Relaxed structures from a DFT study of the gas-phase protolysis WOCl3F + HF → WOCl2F2 + HCl

They can include metastable forms and fragments. Learned potentials proposed many of the starting structures.

The reactants' complex (3 Cl, 2 F, 1 H, 1 O and 1 W atoms, singlet), relaxed in ωB97X-D3(BJ):
8
pbc="F F F"
W 0.66 0.144 0.148
Cl 0.79 1.625 -1.568
Cl -0.432 1.692 1.411
Cl -0.355 -1.499 1.444
F 0.849 -1.211 -1.11
O 2.18 0.214 0.812
F -1.675 -0.137 -0.835
H -2.017 -0.828 -0.301
